tetragonal LaOPZn (No. 129), under biaxial strain of +0.5% in the (100) plane by DFT (PBE) -> electron effective mass 0.26 electron masses
orthorhombic Al3As2GaSb2 (No. 42) by LAK -> electron effective mass 0.17 electron masses